CuAu-ordered AlGaN2 (P-4m2, tetragonal), conduction electrons; r2SCAN+SOC; thermopower at 300 K for a doping level of 1e+18 cm⁻³: -324 μV K⁻¹; thermopower at 300 K for a doping level of 1e+19 cm⁻³: -144 μV K⁻¹; thermopower at 300 K for a doping level of 1e+20 cm⁻³: -39 μV K⁻¹
α-Hg2MoO4 (C2/c), holes; r2SCAN+SOC; thermopower at 300 K for a doping level of 1e+18 cm⁻³: 510 μV K⁻¹; thermopower at 300 K for a doping level of 1e+19 cm⁻³: 315 μV K⁻¹; thermopower at 300 K for a doping level of 1e+20 cm⁻³: 146 μV K⁻¹; thermopower at 300 K for a doping level of 1e+21 cm⁻³: 68 μV K⁻¹
B2C2Ho (P4/mbm, tetragonal), free holes; r2SCAN+SOC (remark: The undoped crystal's own electrons and holes change the coefficient by 10 μV/K or more up to 10²¹ per cm³ at 300 K, up to 10²¹ at 600 K and up to 10²¹ at 900 K, and the second set's often at heavier doping and lower temperature too. Those values, of which some even have their sign reversed, hang on the overlap, and on giving electrons and holes the same relaxation time. r2SCAN can close a real gap. In the DFT code and without spin-orbit coupling, HSE06 gives these bands no gap); thermopower at 300 K for a doping level of 1e+18 cm⁻³: -5 μV K⁻¹; thermopower at 300 K for a doping level of 1e+19 cm⁻³: -5 μV K⁻¹; thermopower at 300 K for a doping level of 1e+20 cm⁻³: -5 μV K⁻¹; thermopower at 300 K for a doping level of 1e+21 cm⁻³: -7 μV K⁻¹
AgBGeO4 (I-4, tetragonal), conduction electrons; r2SCAN+SOC; thermopower at 300 K for a doping level of 1e+18 cm⁻³: -378 μV K⁻¹; thermopower at 300 K for a doping level of 1e+19 cm⁻³: -190 μV K⁻¹; thermopower at 300 K for a doping level of 1e+20 cm⁻³: -57 μV K⁻¹
RbInW2O8 (P-3m1), electrons; r2SCAN+SOC (remark: The electrons are so heavy that they may hop rather than move in bands, which the calculation assumes); thermopower at 300 K for a doping level of 1e+18 cm⁻³: -771 μV K⁻¹; thermopower at 300 K for a doping level of 1e+19 cm⁻³: -573 μV K⁻¹; thermopower at 300 K for a doping level of 1e+20 cm⁻³: -374 μV K⁻¹; thermopower at 300 K for a doping level of 1e+21 cm⁻³: -171 μV K⁻¹
P2PtSi3 (P1, triclinic), free holes; HSE06+SOC; thermopower at 300 K for a doping level of 1e+18 cm⁻³: 434 μV K⁻¹; thermopower at 300 K for a doping level of 1e+19 cm⁻³: 250 μV K⁻¹; thermopower at 300 K for a doping level of 1e+20 cm⁻³: 119 μV K⁻¹; thermopower at 300 K for a doping level of 1e+21 cm⁻³: 40 μV K⁻¹
O8SiZr3 (I-42m, tetragonal), free holes; HSE06+SOC; thermopower at 300 K for a doping level of 1e+18 cm⁻³: 713 μV K⁻¹; thermopower at 300 K for a doping level of 1e+19 cm⁻³: 515 μV K⁻¹; thermopower at 300 K for a doping level of 1e+20 cm⁻³: 323 μV K⁻¹; thermopower at 300 K for a doping level of 1e+21 cm⁻³: 164 μV K⁻¹
ClH2O2Sm (Pnma, orthorhombic), conduction electrons; HSE06; thermopower at 300 K for a doping level of 1e+18 cm⁻³: -481 μV K⁻¹; thermopower at 300 K for a doping level of 1e+19 cm⁻³: -286 μV K⁻¹; thermopower at 300 K for a doping level of 1e+20 cm⁻³: -120 μV K⁻¹; thermopower at 300 K for a doping level of 1e+21 cm⁻³: -34 μV K⁻¹
Ca3MgSe4 (P4/mmm, tetragonal), conduction electrons; HSE06+SOC; thermopower at 300 K for a doping level of 1e+18 cm⁻³: -440 μV K⁻¹; thermopower at 300 K for a doping level of 1e+19 cm⁻³: -245 μV K⁻¹; thermopower at 300 K for a doping level of 1e+20 cm⁻³: -77 μV K⁻¹; thermopower at 300 K for a doping level of 1e+21 cm⁻³: -32 μV K⁻¹
silicon pyrophosphate (P6_3/m, hexagonal), conduction electrons; r2SCAN+SOC; thermopower at 300 K for a doping level of 1e+18 cm⁻³: -410 μV K⁻¹; thermopower at 300 K for a doping level of 1e+19 cm⁻³: -219 μV K⁻¹; thermopower at 300 K for a doping level of 1e+20 cm⁻³: -70 μV K⁻¹
potassium metatitanate (Cmcm, orthorhombic), free holes; HSE06+SOC; thermopower at 300 K for a doping level of 1e+18 cm⁻³: 670 μV K⁻¹; thermopower at 300 K for a doping level of 1e+19 cm⁻³: 472 μV K⁻¹; thermopower at 300 K for a doping level of 1e+20 cm⁻³: 278 μV K⁻¹; thermopower at 300 K for a doping level of 1e+21 cm⁻³: 126 μV K⁻¹
silver thioarsenate (P-43n, cubic), conduction electrons; r2SCAN+SOC (remark: The undoped crystal's own electrons and holes change the coefficient by 10 μV/K or more up to 10¹⁸ per cm³ at 900 K, and the second set's often at heavier doping and lower temperature too. Those values hang on the gap, and on giving electrons and holes the same relaxation time. r2SCAN usually makes a gap too narrow. HSE06 gives these bands a gap of 1.38 eV); thermopower at 300 K for a doping level of 1e+18 cm⁻³: -305 μV K⁻¹; thermopower at 300 K for a doping level of 1e+19 cm⁻³: -130 μV K⁻¹; thermopower at 300 K for a doping level of 1e+20 cm⁻³: -36 μV K⁻¹